Computed values

[r2SCAN+rVV10] CdS (cadmium sulfide) (space group P6₃mc), (101̄0)-oriented surface, terminated by CdS over Cd₂S₂, from the bulk band edges: ionization potential (IP) = 6.4 eV [experimental value: CdS (phase not stated): ionisation energy = 7.26 eV (photothreshold)]
[r2SCAN] CrFeP(001) surface (space group Pnma), terminated by Cr over P, from the bulk band edges: ionization potential (IP) = 4.4 eV
[HSE06] CdC₆O₄Cl₂·3H₂O(010) surface (space group C2/c), terminated by 2 H over half a layer of O₄H₄ and 2 Cl, from the bulk band edges: ionization potential (IP) = 5.9 eV
[HSE06] BeSe (beryllium selenide) (space group P4₂/mnm), (001)-oriented surface, terminated by BeSe over BeSe, from the bulk band edges: ionization potential (IP) = 6.3 eV
[HSE06] Ti₂FeNiSb₂(101̄1) surface (space group R3m), terminated by Ni over Sb, from the bulk band edges: ionization potential (IP) = 4.5 eV
[HSE06] Ba₃IrO₆(001) surface (space group C2/m), terminated by half a layer of Ba over O, from the bulk band edges: ionization potential (IP) = 3.2 eV
[HSE06] Sr₂P₄O₁₂·6H₂O(001) surface (space group P1̄), terminated by H over O, H, H and O, from the bulk band edges: ionization potential (IP) = 8.3 eV
[HSE06] Na₃GaB₄O₉(100) surface (space group P2₁/m), terminated by Na over 2 O, from the bulk band edges: ionization potential (IP) = 6.5 eV
[HSE06] BaSiN₂(041) surface (space group Cmce), terminated by Ba over N and SiN, from the bulk band edges: ionization potential (IP) = 2.8 eV
[HSE06] CdZn4Se5 (space group I-4m2), (1110) surface, ending in CdZn4Se5 over CdZn4Se5, from the bulk band edges: ionization potential (IP) = 6.2 eV
[r2SCAN+rVV10] NpI₃ (neptunium triiodide) (space group Cmcm), (001)-oriented surface, terminated by I over NpI, I and I, from the bulk band edges: ionization potential (IP) = 5.9 eV
[HSE06] La₂SnO₂S₃(001) surface (space group Pnma), terminated by half a layer of La₄S₆ over Sn, from the bulk band edges: ionization potential (IP) = 5.4 eV
[HSE06] Tm2OS2 (space group P21/c), (100) surface, ending in S over Tm, from the bulk band edges (remark: 4f levels left out): ionization potential (IP) = 5.8 eV
[HSE06] Cu₂InO₄(211) surface (space group I4₁/a), terminated by O over O and InO, from the bulk band edges: ionization potential (IP) = 6.7 eV
[r2SCAN] CdBeS₂(100) surface (space group Pmc2₁), terminated by CdS over BeS, from the bulk band edges: ionization potential (IP) = 5.7 eV
[r2SCAN+rVV10] CuInSiTe₄(001) surface (space group I4̄), terminated by 2 Te over CuIn, from the bulk band edges: ionization potential (IP) = 5.1 eV
[r2SCAN+U] CoGeO₃ (cobalt metagermanate) (space group C2/c), (110)-oriented surface, terminated by O over Co, from the bulk band edges: ionization potential (IP) = 6.7 eV
[HSE06] Na₂TiF₆ (sodium hexafluorotitanate) (space group P321), (112̄0)-oriented surface, terminated by Na over Na₂F₄, from the bulk band edges: ionization potential (IP) = 9.7 eV
[r2SCAN+rVV10] Cu₂C₃N₃H₅I₂(1̄11) surface (space group P1̄), terminated by HI over H, from the bulk band edges: ionization potential (IP) = 4.9 eV
[HSE06] Cu2ZnSiSe2S2 (space group C2), (001) surface, ending in half a plane of Zn over Se, from the bulk band edges: ionization potential (IP) = 5.8 eV
[HSE06] C₄H₆CdClN₃O₃S(101̄) surface (space group P1̄), terminated by O (out of OH) over H (out of HS), S (out of HS), CO₂H, H (out of OH) and C, from the bulk band edges: ionization potential (IP) = 8.5 eV
[r2SCAN+rVV10] orthorhombic silicon diarsenide(010) surface, terminated by As over 2 As, from the bulk band edges: ionization potential (IP) = 5.1 eV
[HSE06] La₅Si₃N₉(111) surface (space group Cmce), terminated by N over N (out of SiN), Si, half a layer of N, Si (out of SiN), LaN, N, N and La, from the bulk band edges: ionization potential (IP) = 4.4 eV
[r2SCAN+U] TiWO₄(100) surface (space group P2/m), terminated by O over 2 O and Ti₂W, from the bulk band edges: ionization potential (IP) = 5.8 eV